Computed values

Within DFT-PBEsol, Sc2SeP (R-3m) is found to have a lowest optical phonon at the zone centre (negative if imaginary) of 177.1 cm⁻¹.

B2 YAu (Pm-3m) was studied in DFT-PBEsol, where its lattice constant a equals 3.548 Å, its density equals 10.63 g/cm³, its mean distance to the nearest neighbour equals 3.073 Å and its mean distance from Au to its 8 nearest neighbours equals 3.073 Å. Experimentally, it has a = 3.559 Å (CsCl type, 298 K).

Within r2SCAN+SOC, AgNb8 (I4/mmm) is found to have a calculated band gap of 0.00 eV.

HgCu2GeSTe2Se (Cm) was studied in DFT-r2SCAN (remark: without LO-TO splitting), where its top optical phonon equals 317 cm⁻¹.

Within DFT-PBEsol, SnIn2S (I-42d) is found to have a shear modulus (Hill average) of 16.03 GPa, a Young's modulus (Hill average) of 42.71 GPa, an elastic constant C11 of 53.10 GPa, an elastic constant C12 of 37.48 GPa, an elastic constant C13 of 35.46 GPa and an elastic constant C33 of 58.47 GPa.

Within CAM-B3LYP, Bi2WO6 (Aea2) (-2.25% uniaxial strain along [010], other dimensions held) is found to have a calculated band gap of 6.15 eV.

Within DFT-PBEsol, Al2Ag2SO3 (Pc) is found to have an energy of formation of -1.61 eV per atom.

Within DFT-r2SCAN, ZnPb3S3Te (R3m) is found to have an energy of formation of -0.57 eV per atom.

Ga3AlP2Bi2 (Amm2) was studied in DFT-r2SCAN, where its volume equals 25.6 Å³ per atom.

Within DFT-PBEsol, ZnMg3Se4 (P-43m) is found to have a volume of 25.2 Å³ per atom.

VHfGe (P4/nmm) was studied in AM05, where its density of states within about 0.4 eV of the Fermi level equals 0.465 states/eV per atom.

Within DFT-r2SCAN, TiW3 (Pmm2) is found to have an energy of formation of 0.08 eV per atom.

BP (P-6m2) (-2% uniaxial strain along [1-100]) was studied in DFT (LDA), where its energy relative to the unstrained cell equals 7.594 meV/atom and its uniaxial stress, positive in tension equals -7.876 GPa.

Cr4NbTi (F-43m) was studied in DFT-r2SCAN, where its density equals 7.154 g/cm³, its mean distance to the nearest neighbour equals 2.567 Å, its lattice constant a equals 6.867 Å and its mean distance from the Nb site to its 16 nearest neighbours equals 2.879 Å.

Within DFT-PBEsol, Cs2TeCl4I2 (I4/m) is found to have an elastic Debye temperature of 111.6 K.

Within DFT-HSE06, RhCoLa2Si6 (Amm2) is found to have a calculated band gap of 0.00 eV.

Within TM, Al3TlInSb5 (Imm2) (remark: doubtful: it includes the strain energy of another functional's geometry) is found to have an energy of formation of 0.04 eV per atom.

Within DFT (LDA), Y2O2Te (yttrium oxytelluride) (P-3m1) is found to have a volume of 18.0 Å³ per atom.

Within PET-OMAD-S (machine-learned potential), InGa3As2N2 (Pm) is found to have a bulk modulus of 95 GPa.

Within SCAN, SnPd2Ni (P4/mmm) is found to have a density of states within about 0.4 eV of the Fermi level of 0.606 states/eV per atom.

Within MACE-MPA-0 (machine-learned potential), YLaSi2 (Pmc21) is found to have a lowest optical phonon at the zone centre (negative if imaginary) of 84.51 cm⁻¹.

Within DFT-PBEsol, Zn4Cd2Se4STe (P1) is found to have a lowest optical phonon at the zone centre (negative if imaginary) of 43.18 cm⁻¹.

Within DFT (LDA), Sn6CSi3 (R3m) is found to have a volume of 24.5 Å³ per atom.

FeNb11 (Immm) was studied in DFT-PBEsol (remark: without LO-TO splitting), where its top optical phonon equals 242 cm⁻¹.